Simulation summary

We ran LAK on r2SCAN geometries on an H atom (neighbours Zn at 1.75 Å (which has 3 O), Zn at 1.87 Å (4 O), In at 2.24 Å (3 O); nearest O at 2.48 and 2.60 Å) at an O vacancy holding one H (charge 0; as H on metal; the missing O was bonded to 2 In and 2 Zn; nearest metals Zn at 1.9 Å, Zn at 2.1 Å, In at 2.1 Å, In at 2.3 Å and In at 3.7 Å) in a-InGaZnO (In:Ga:Zn = 5:1:6) (remark: not checked against measurements; a learned potential made the glass; this form is never the stable one in HSE06) and found that its isotropic ¹H hyperfine coupling is 297 MHz, its principal ¹H hyperfine value (smallest in size) is 293 MHz, its principal ¹H hyperfine value (middle in size) is 296 MHz and its principal ¹H hyperfine value (largest in size) is 303 MHz.
When gaseous Sn(SiH3) (name: (silyl)tin) is calculated with ωB97M-V//ωB97X-D3(BJ), the ground-state spin multiplicity is 2.
When the surface reaction C6H6(ads) + O(ads) → cyclo[CCHCHCHCHCH](ads) + OH(ads) on Mo(321) is calculated with rev-vdW-DF2 (remark: this method missed its lab check), the activation barrier from the separately adsorbed reactants is 1.39 eV.
When an O atom (in C4H10AlO4; bonded to 2 O) of the adsorbed product of the step O-AlMe(OiPr)* + O3 → O-AlMe(OCMe2-OOOH)* (earlier: AlMe2(OiPr) monomer binds at O-H and loses Me as CH4) on α-cristobalite SiO2 (101) with silanol number αOH = 4.9 nm⁻² (single silanols) (areal coverage of 0.61 per square nanometer) is calculated with PBEsol ΔSCF on r2SCAN+rVV10 geometries (remark: its lab check passed, but had no case like this; the product may have lower forms; less sure, as electrons probably drifted into a level that the hole pulls down), the core-level O 1s binding energy (from the vacuum level of the adsorbate-free surface, calibrated to one measured line) is 540.32 eV and the core-level O 1s binding-energy shift (relative to the substrate's own line) is 2.37 eV.
When a Si vacancy with added 2 H near the interface of SiO2 on the polar faces of 4H-SiC (3.2 Å into the 4H-SiC from interface 1, the Si face, (0001), of 4H-SiC against SiO2) is calculated with hybrid DFT (HSE06) (remark: one site in one model), the net spin moment (charge state -2) is 0.00 μB.
When the gas-phase ion-pair process e⁻ + Sn(SH)2 → Sn(SH)⁺ + SH⁻ + e⁻ is calculated with r2SCAN-D4//ωB97X-D3(BJ) (remark: not checked against measurements), the thermochemical threshold energy at 0 K is 8.00 eV.
When the gas-phase abstraction reaction of H atoms with CoCl2 to give CoCl and HCl is calculated with ωB97M-V//ωB97X-D3(BJ), the Eckart tunneling factor at the highest transition state (100 °C) is 1, the Eckart tunneling factor at the highest transition state (200 °C) is 1, the Eckart tunneling factor at the highest transition state (300 °C) is 1 and the Eckart tunneling factor at the highest transition state (400 °C) is 1.
When the reaction Si-CH3 + NH3 → Si-NH2 + CH4 of one molecule with one Si-CH3 bond in methyl-terminated OSG (SiCOH) with Me/Si ≈ 0.67 (Si27C18O45H54 cell) (scission of a representative 1.83 Å bond, with 3 O and 1 C around the attacked silicon and 3 H and 1 Si around the leaving carbon, whose other bonds lie 108°, 111° and 113° from it) is calculated with r2SCAN+rVV10 (remark: this method missed its lab check on reaction energies; the glass is a bond-switching model), the free energy of reaction (each gas at 1 bar, with the by-product removed to the gas, 25 °C) is -0.76 eV, the free energy of reaction (each gas at 1 bar, with the by-product removed to the gas, 400 °C) is -0.72 eV and the free energy of reaction (each gas at 1 bar, with the by-product removed to the gas, 900 °C) is -0.66 eV.
We ran r2SCAN ΔSCF on antisite nitrogen on the oxygen sublattice adjacent to antisite nitrogen on the oxygen sublattice in sinoite (disilicon dinitride oxide) (charge 0, atom: N with 1 N at 1.57 Å and 2 Si at 1.74 Å, part of the defect) (remark: such values missed their lab check) and found that its core-level N 1s binding-energy shift (relative to the perfect crystal) is 0.54 eV, its initial-state part of the N 1s shift (relative to the perfect crystal) is 0.86 eV and its final-state (screening) part of the N 1s shift (relative to the perfect crystal) is -0.32 eV.
When the isolated neutral Mn–W diatomic system (lowest electronic state found, head-on collision, vs. center-of-mass energy) is calculated with scalar-relativistic ωB97M-V (remark: not checked against measurements; lacks spin-orbit coupling, which matters here), the distance of closest approach (at 1 eV) is 1.786 Å, the distance of closest approach (at 3 eV) is 1.634 Å, the distance of closest approach (at 10 eV) is 1.436 Å, the distance of closest approach (at 30 eV) is 1.253 Å and the distance of closest approach (at 100 eV) is 1.038 Å.
We ran scalar-relativistic r2SCAN on the isolated neutral Mg–S diatomic system (most stable electronic state found within the spin-unrestricted approach) and found that its expectation value of S² (0.4 Å apart) is 6.01, its expectation value of S² (0.45 Å apart) is 0.00, its expectation value of S² (0.5 Å apart) is 0.00, its expectation value of S² (0.6 Å apart) is 0.00, its expectation value of S² (0.7 Å apart) is 0.00 and its expectation value of S² (0.8 Å apart) is 0.00.
When CH-covered Al/Co-terminated CoAl(110) (surface cell area 0.91 nm²) is calculated with r2SCAN+rVV10//rev-vdW-DF2 (remark: not checked against measurements; the slab's lower magnetic state isn't used), the mean formation energy per adsorbate (1.1 per nm², against CH4(g) and H2(g)) is 0.90 eV, the mean formation energy per adsorbate (4.4 per nm², against CH4(g) and H2(g)) is 0.85 eV and the mean formation energy per adsorbate (9.9 per nm², against CH4(g) and H2(g)) is 1.42 eV.
We ran transition-state theory on r2SCAN+rVV10 on one HF molecule in hydrogenated a-SiCN containing 39 atom % H (Si36N22C28H54 supercell) (diffusion bottleneck in a single cell, its center 2.02 Å from the closest atom of the guest-free glass, closest contact d(H···H) = 1.86 Å) (remark: not checked against measurements; the glass is a bond-switching model; may hold only below about 10^-1 Pa; for the intact gas, which may also react with the glass; a lower path may be missing; uncertain by an order of magnitude or more; a real film may be far more permeable) and found that its log10 of the permeability in mol/(m s Pa) (that cell's, dilute gas, 25 °C) is -11.4.
We ran r2SCAN + Boltzmann transport with a constant mean free path on rocksalt scandium arsenide [Fm-3m] (structure optimized with r2SCAN) (remark: this method missed its lab check; the mean Hall coefficient's sign depends on the scattering that is assumed; the bands' parts of the mean Hall coefficient nearly cancel, so unequal scattering could change even its sign) and found that its ordinary weak-field Hall coefficient at 295 K (negative if electron-like) is -6.21 ×10⁻¹⁰ m³/C.
We ran optB88-vdW//r2SCAN+rVV10 on the reaction Hf(NMe2)4 → Hf(NMe2)3* + NMe2* (Hf(NMe2)4 = tetrakis(dimethylamido)hafnium) at a full inhibitor layer of chlorotrimethylsilane (bound by SiMe3Cl → SiC3H9* + Cl*; 2.0 per nm²) on clean W(110) surface (1.48 nm² supercell) (remark: not checked against measurements; from a constrained structure, not a true saddle; the inhibitors move aside, over an unknown barrier) and found that its transition-state energy (relative to the separated reactants) is -0.20 eV, its activation barrier (from the adsorbed state) is 0.93 eV and its shift of the transition-state energy by the inhibitor (inhibited less uninhibited surface, each at its best site) is 2.76 eV.
When an unsupported (010) nanosheet comprising 6 cationic layers of antipolar Pbca-Hf0.5Zr0.5O2 (Miller indices referred to a 10.0 × 5.2 × 5.1 Å cell, alternating Hf and Zr planes, under +3% biaxial strain, clean surfaces) is calculated with r2SCAN+rVV10 (remark: not checked against measurements; it may have no barrier to the lower form; only metastable), the surface stress along the cell's 5.21 Å edge (positive if tensile) is -4.32 N/m, the surface stress perpendicular to the cell's 5.21 Å edge (positive if tensile) is -3.84 N/m and the magnitude of the shear surface stress along the cell's 5.21 Å edge is 0.73 N/m.
We ran DFT (r2SCAN) on As on Ga's site in CuAu-I ordered InGaAs2 [P-4m2] (In and Ga in alternate (001) planes (the real alloy is mostly random), charge 0) (remark: such values missed their lab check; one k-point can split like atoms by about 0.3 eV) and found that its initial-state As 3d binding-energy shift from the perfect crystal (one atom 0.0 Å from the defect's centre) is 1.20 eV, its initial-state As 3d binding-energy shift from the perfect crystal (mean over 2 atoms 2.6 Å from the defect's centre, the 3rd highest in value of 3 sorts there) is 0.02 eV, its initial-state As 3d binding-energy shift from the perfect crystal (one atom 2.6 Å from the defect's centre, the 2nd highest in value of 3 sorts there) is 0.19 eV and its initial-state As 3d binding-energy shift from the perfect crystal (one atom 2.6 Å from the defect's centre, the highest in value of 3 sorts there) is 0.26 eV.
We ran DFT (r2SCAN) on an O atom (neighbours Zn at 1.90 Å (which has 4 O), Zn at 1.91 Å (4 O), In at 2.00 Å (4 O); 3.73 Å from the defect) at an O vacancy (charge +2; the missing O was bonded to 1 Ga and 2 Zn; nearest metals Ga at 1.8 Å, Zn at 2.6 Å, Zn at 3.0 Å, Zn at 3.3 Å and Zn at 3.5 Å) in a-InGaZnO (In:Ga:Zn = 1:3:6) (remark: such values missed their lab check; a learned potential made the glass; includes a lasting rearrangement of the glass) and found that its quadrupole coupling C_Q of ¹⁷O is 5.57 MHz and its field-gradient asymmetry η is 0.46.
We ran LAK + Boltzmann transport with a constant mean free path on TaReSi [P-62m] (r2SCAN structure) (remark: not checked against measurements) and found that its transverse orbital magnetoresistance Δρ/ρ (averaged over three axes, with field times mean free path at 100 T nm) is 2.2 %, its transverse orbital magnetoresistance Δρ/ρ (averaged over three axes, with field times mean free path at 1000 T nm) is 46 %, its longitudinal orbital magnetoresistance Δρ/ρ (averaged over three axes, with field times mean free path at 100 T nm) is 1.0 % and its longitudinal orbital magnetoresistance Δρ/ρ (averaged over three axes, with field times mean free path at 1000 T nm) is 16 %.
When an In atom (bonded to 5 O at 2.03 to 2.27 Å) in a-InGaZnO (In:Ga:Zn = 5:1:3) (non-defective cell, melt-quench realization 4) is calculated with LAK on r2SCAN geometries (remark: such values missed their lab check, which had only other elements; a learned potential made the glass), the quadrupole coupling C_Q of ¹¹⁵In is -210 MHz.
When a C atom (in C3H9Si; bonded to 3 H and Si; one of 3 alike) of reacted SiHMe3 (split into C3H9Si (on N) and H (on Ta)) on distorted, bare (100) slab of cubic TaN (areal coverage of 0.65 per square nanometer) is calculated with RPBE ΔSCF on r2SCAN+rVV10 geometries (remark: its lab check passed, but had no case like this; the thin slab distorts; the surface is metastable, as it has a lower form; the slab is probably too thin, so it may be 0.4 eV off; other products may be lower), the core-level C 1s binding energy (from the Fermi level, calibrated to one measured line) is 285.02 eV.
When polar orthorhombic (Pca21) HfO2 with Ba on 3.12% of the cation sites and compensating vacancies on 1.56% of the O sites (no applied stress, one SQS realization with cell contents Hf31BaO63) is calculated with hybrid DFT (HSE06) (remark: not checked against measurements), the mean optical permittivity is 4.40.
We ran DFT (r2SCAN) on the 9 O atoms (those within 4 Å of the defect) at interstitial H (charge -1; as H on metal; nearest metals Zn at 1.6 Å, Zn at 2.0 Å, In at 2.7 Å, Ga at 2.8 Å and Zn at 3.1 Å) in amorphous InGaZnO4 generated with a cooling rate of 270 K/ps (remark: not checked against measurements; a learned potential made the glass; usually not the lowest form at this charge; includes a lasting rearrangement of the glass; without the cell's charged background, about 0.2 eV higher per unit of positive charge) and found that its mean initial-state O 1s binding-energy shift (relative to the same atoms without the defect) is -0.06 eV.
When a sulfur-on-oxygen substitution in monoclinic hafnia [P21/c] (3-fold Hf-coordinated O site, mean distance 2.08 Å, total magnetic moment 0 μB for q = +2 and 1 μB for q = +1) is calculated with DD-r2SCAN + one-dimensional multiphonon theory with HSE06 coupling (remark: it has rearranged away from the named sites; a lower electronic state was found; one charge is never the lowest (negative U); the host also self-traps holes; such values missed their lab check badly, and real capture can be far faster), the direct multiphonon capture cross-section at 300 K (hole capture at charge +1) is 4.9e-18 cm².
When a C atom (in C9H24NO3Si, which has no bond to the surface; bonded to 3 H and C; one of 3 alike) of reacted (3-aminopropyl)triethoxysilane (turned into C9H24NO3Si (with H from the slab, with no bond to the surface)) on Ru(0001) with one fcc-bound H atom per top-layer Ru atom (areal coverage of 0.63 per square nanometer) is calculated with RPBE ΔSCF on r2SCAN+rVV10 geometries (remark: its lab check passed, but had no case like this; other products may be lower; the hole is probably overscreened in this small cell), the core-level C 1s binding energy (from the Fermi level, calibrated to one measured line) is 285.38 eV.
When the gas-phase dissociative ionization e⁻ + AlCl(SMe) → Al(SMe)⁺ + Cl + 2 e⁻ is calculated with r2SCAN-D4//ωB97X-D3(BJ) (remark: not checked against measurements), the thermochemical threshold energy at 0 K is 11.66 eV.
When Hf2Si [I4/mcm] is calculated with RPBE//rev-vdW-DF2 (remark: not checked against measurements), the harmonic free energy of formation at 200 °C is -0.702 eV/atom, the harmonic free energy of formation at 300 °C is -0.698 eV/atom and the harmonic free energy of formation at 400 °C is -0.694 eV/atom.
We ran hybrid DFT (HSE06) on antisite nitrogen on the aluminum sublattice in w-aluminum nitride (charge +1, spin 1/2, about Cs symmetry, nucleus: Al with 4 N at 1.86 to 2.11 Å, 3.12 Å from the atom with the most spin) (remark: the isotropic part lacks core polarization) and found that its principal ²⁷Al hyperfine value (smallest in size) is 20.5 MHz, its principal ²⁷Al hyperfine value (middle in size) is 20.9 MHz and its principal ²⁷Al hyperfine value (largest in size) is 30.2 MHz.
When the first transition state in the aqueous cleavage of the Si-H bond of SiH(SiH3)2-H (a cluster model of silicon) by HF2⁻ (4 further explicit waters, etchant at 1 mol/L, associative path; at this point: Si-F forms) is calculated with B3LYP-D4/C-PCM, the Si-H distance (bond to the leaving group) is 1.486 Å, the magnitude of the imaginary frequency is 97 cm-1, the Si-F distance (forming bond) is 2.180 Å and the angle between the forming bond and the bond to the leaving group is 81 degrees.
When nitrogen at an interstitial site in sapphire (aluminum oxide) (charge +2, spin 1/2, about C1 symmetry, nucleus: O with 1 N at 1.37 Å and 3 Al at 1.97 to 2.15 Å, 1.37 Å from the atom with the most spin) is calculated with hybrid DFT (HSE06) (remark: a lower, rearranged state exists), the principal ¹⁷O hyperfine value (smallest in size) is 3.14 MHz, the principal ¹⁷O hyperfine value (middle in size) is 6.40 MHz, the principal ¹⁷O hyperfine value (largest in size) is -42.2 MHz and the core-polarization part of the isotropic ¹⁷O hyperfine coupling is 9.73 MHz.
When [IrCl3(H2O)3] + Cl⁻ = [IrCl4(H2O)2]⁻ + H2O in water is calculated with ωB97M-V/SMD//B3LYP-D4 with no outer waters (remark: this method missed its lab check; the method's mean absolute error on like measurements is 8.1 log units), the log10 of the binding constant at 25 °C is 8.1 and the standard Gibbs energy of reaction at 25 °C is -46.2 kJ/mol.
When PH2* → PH* + H* on Al/Ir-terminated IrAl(110) is calculated with harmonic transition-state theory on optB88-vdW//rev-vdW-DF2 (remark: the same calculation in rev-vdW-DF2 missed its lab check on barriers; the saddle is mainly another motion than the bond's breaking), the log10 of the forward rate constant in s⁻¹ (200 °C) is 6.3, the log10 of the forward rate constant in s⁻¹ (300 °C) is 7.6, the log10 of the forward rate constant in s⁻¹ (400 °C) is 8.5 and the log10 of the backward rate constant in s⁻¹ (300 °C, per site at unit coverages) is 5.6.